DFT results

tetragonal CaFe$_2$Si$_2$(104) slab [#139] by DFT-r2SCAN => surface energy σ 1.41 J/m^2
hexagonal Ba$_4$Eu$_4$Zn$_3$PtO$_{15}$(10-10) slab [#186] by DFT-r2SCAN => surface energy σ 1.27 J/m^2
SrAl3 [Cmcm], (131) surface by DFT-r2SCAN => surface energy σ 0.86 J/m^2
monoclinic B$_{14}$As$_3$P$_{11}$(20-1) slab [#5] by r2SCAN+rVV10 => surface energy σ 2.34 J/m^2
tetragonal Na$_2$CuSbS$_4$(101) slab [#82] by DFT-r2SCAN => surface energy σ 0.24 J/m^2
trigonal In$_8$Bi(2-1-11) slab [#162] by r2SCAN+rVV10 => surface energy σ 0.45 J/m^2
orthorhombic TaB(210) slab [#62] by DFT-r2SCAN => surface energy σ 3.26 J/m^2
LaCu4P3 [P4/nmm], (112) surface by DFT-r2SCAN => surface energy σ 0.66 J/m^2
orthorhombic MnCo$_3$B$_2$(130) slab [#42] by DFT-r2SCAN => surface energy σ 2.73 J/m^2
orthorhombic Cs$_2$W$_2$O$_7$(001) slab [#64] by r2SCAN+U+rVV10 (remark: may be polar) => surface energy σ 0.92 J/m^2
rhombohedral BaLa$_3$Sb$_3$(13-41) slab [#161] by DFT-r2SCAN => surface energy σ 0.69 J/m^2
monoclinic Si$_5$O$_2$N$_2$(001) slab [#4] by DFT-r2SCAN (remark: may be polar) => surface energy σ 1.15 J/m^2